DFT results

Q: What does r2SCAN+rVV10 give for the (100) face of trirutile LiNbWO6 (film thickness 9.4 Å) (remark: doubtful: it includes the strain energy of another functional's geometry)?
A: The specific surface energy is 1.1 J m⁻².

Q: What does r²SCAN give for a slab model of the (110) surface of LaCoPdP2 (thickness ≈ 8 Å, indexed as {100} in the underlying tetragonal cell)?
A: The work function Φ is 4.0 eV.